Simulation summary

formula & case & theory & remark & result \\
\hline
atomic F adsorbed on Al-terminated θ-CuAl2(001) & - & rev-vdW-DF2 & - & shortest bond from adsorbate F to surface Al 1.70 Å \\
atomic F adsorbed on Al-terminated RuAl(100) precovered with 16.7 F per nm² & 1.07 nm² cell & rev-vdW-DF2 & the surface itself rearranges; the search may have missed a lower arrangement of the layer & shortest bond from adsorbate F to surface Al 1.86 Å \\
HF adsorbed on amorphous Al2O3 with 7.2 F per nm² & coverage 0.90 per nm², intact & r²SCAN+rVV10 & one small patch, and a learned potential made the glass; the surface is metastable, as it has a lower form; at best metastable, as a reacted form is lower in r2SCAN+rVV10; a bond of the surface opens & shortest bond from adsorbate F to surface Al 1.91 Å; shortest hydrogen bond (F-H···F, from the adsorbate's H to the acceptor) 1.38 Å; largest change in F-H bond length on adsorption 0.105 Å \\
atomic F adsorbed on Al/Ni-terminated NiAl(110) & - & rev-vdW-DF2 & - & shortest bond from adsorbate F to surface Al 1.70 Å \\